Simulation summary

When a B2 Co1 W2(011) slab in Immm (a half layer of Co termination above WB) is calculated with r2SCAN, the outward displacement of the outermost Co atoms relative to the slab centre is -0.16 Å.

When an alpha-zinc sulfate(100) slab (a half layer of Zn termination above 3 O) is calculated with r2SCAN, the outward displacement of the outermost Zn atoms relative to the slab centre is -1.01 Å.

We ran r2SCAN+rVV10 on an Ag1 N1 Te2(110) slab in Cmmm (a half layer of Te termination above Ag, pattern: 1 of 2 that end so) and found that its outward displacement of the outermost Te atoms relative to the slab centre is 0.42 Å.

We ran r2SCAN+U on a 6H-Ba₃NiRu₂O₉(101̄0) slab (a half layer of Ba₂Ni₂ termination above O) and found that its outward displacement of the outermost Ba atoms relative to the slab centre is -0.16 Å and its outward displacement of the outermost Ni atoms relative to the slab centre is -0.56 Å.